Computed values

| Formula | Symmetry | Functional | Modulus of rigidity [GPa] | E [GPa] |
|---|---|---|---|---|
| Sc2HfN3 | P-3m1 | PBEsol | 180 | 430 |
| Y3GaN2 | P6_3/mmc | r2SCAN | 74 | 182 |
| Zr2Ir | Pnma | r2SCAN | 41 | 112 |
| YMgCo2Ni2 | Imm2 | r2SCAN+rVV10 | 51 | 135 |
| Cu2ZnSiSe4 | Pmn2_1 | r2SCAN | 31 | 82 |
| SiTe2 | Fdd2 | r2SCAN+rVV10 | 11 | 28 |
| Bi12MnIn3O28 | P1 | r2SCAN | 50 | 130 |
| K3AuI6 | P2_1/c | r2SCAN+rVV10 | 4 | 11 |